MgZnO2 [P3m1, trigonal], ε_biax = -3% in the (0001) plane; mBJ; mean electron effective mass 0.44 m_e
ScInO3 [C2/m, monoclinic], at the lattice parameters of ScGaO3; GGA-PBE; mean electron effective mass 0.38 m_e